DFT results

Within optB88-vdW//rev-vdW-DF2, CHNH₂* → CNH₂* + H* on Pt(111) (remark: not checked against measurements) is found to have a reaction energy (each species adsorbed separately) of -0.35 eV.
A Ga atom (with a share of the trapped electrons; neighbours O at 1.91, 1.93, 1.93 and 2.32 Å; nearest metal Ga at 2.59 Å; 1.78 Å from the defect) at an O vacancy (charge 0; the missing O was bonded to 3 Ga and 1 Zn; nearest metals Ga at 1.4 Å, Ga at 1.8 Å, Ga at 2.4 Å, Zn at 2.5 Å and Ga at 3.7 Å) in amorphous mixed oxide of indium, gallium and zinc in the atomic proportions 1:4:1 was studied in r2SCAN (remark: such values missed their lab check; a learned potential made the glass; the sign means little, as η is near 1), where its quadrupole coupling C_Q of ⁷¹Ga equals 19.1 MHz and its field-gradient asymmetry η equals 0.91.